Computed values

compound	space group	functional	remark	formation energy per atom [eV/atom]	experiment
Sr2Ca2Mg2SbAsP2	Cm	SOGGA	-	-0.98	-
BiGaS3	P21/m	r2SCAN	-	-0.60	-
Mg4NiRh3	R-3m, No. 166	BEEF-vdW	-	-0.43	-
Zn2Sn2SbP3	C2	r2SCAN	-	-0.20	-
Bi4Gd3LaY4	C2/m, No. 12	HSE06	-	-0.79	-
YAu5	F-43m	r²SCAN+SOC	-	-0.49	-
HgNi4Sb	C2/m, No. 12	SOGGA11	-	-0.03	-
BaCu2SeSiTe3	Cm, No. 8	vdW-DF2	doubtful: it relaxed to a cell whose proportions differ from the given one's by over 8%	-0.55	-
Ba2Au3Ga	Pmm2	OFR2	-	-0.71	-
AlC2InLa6	Fm-3m, No. 225	OFR2	-	-0.39	-
In2MgS2SeTe	P1, No. 1	SevenNet-0 (machine-learned potential)	-	-0.72	-
AgSbSn2	R3m, No. 160	rev-vdW-DF2	doubtful: it includes the strain energy of another functional's geometry	0.08	-
Li2BaHfO4	I-42m	RPA@r²SCAN	-	-2.90	-
Lu5O9Y	P31m, No. 157	WC	doubtful: it includes the strain energy of another functional's geometry	-3.76	-
InGa4N5	I-4m2	r2SCAN	-	-0.50	-
Ni2SeO	Fmmm	AM05	-	-0.13	-
Br2ClK3	P-3m1, No. 164	PBEsol+SOC	-	-1.90	-
3C-CSi	F-43m, No. 216	RPA@r²SCAN	-	-0.35	formation enthalpy = -65.3 kJ/mol (cubic, beta, 298.15 K)
MnOsAl	P4/nmm	WC	doubtful: it includes the strain energy of another functional's geometry	-0.20	-
CoIr7	Fm-3m, No. 225	mBEEF	-	0.00	-
Cs2PbS4Th	P2/m, No. 10	PBEsol	-	-1.43	-
AlCHfTa	P-6m2, No. 187	MACE-MPA-0 (machine-learned potential)	-	-0.64	-
HfInSc	P4/nmm, No. 129	r²SCAN+SOC	-	-0.28	-
Au2Ba2In	Immm, No. 71	OFR2	-	-0.68	-